Computed values

## Rh2AgSn4(10-11) surface (R-3m), d_slab = 7.3 Å
PBEsol results
density of states within about 0.2 eV of the Fermi level: 0.529 states/eV per atom

## Ba2YO3F (P4/nmm), Rb substituting for Ba (5-fold site), 1 in 8
r2SCAN results
net spin moment of the cell: 0.918 μB
largest spin moment on one atom: 0.180 μB

## merenskyite (PdTe2), B_Te defect, on 1 of 18 sublattice sites
LDA results
density of states within about 0.4 eV of the Fermi level: 0.495 states/eV per atom

## La3BiO6 (R-3), Br substituting for O (site 2 of 2), 1 in 24
r2SCAN results
net spin moment of the cell: 1 μB
largest spin moment on one atom: 0.135 μB

## NbVSi (Pnma), (001) surface, 7.9 Å film
N12 results
remark: doubtful: the average over energy may be far from the value at the Fermi level itself, and can even change the other way
density of states within about 0.2 eV of the Fermi level: 0.785 states/eV per atom

## CoPt3Ni3(010) surface (Imm2), d_slab = 3.6 Å
PBEsol results
magnetic moment: 0.78 μB/atom

## LiZrRhSn(110) surface (F-43m), d_slab = 6.8 Å
HISS+SOC results
computed smallest direct gap: 0.230 eV

## Ti6Sn2O(0001) surface (P-3m1), d_slab = 14.2 Å
SOGGA results
density of states within about 0.2 eV of the Fermi level: 1.214 states/eV per atom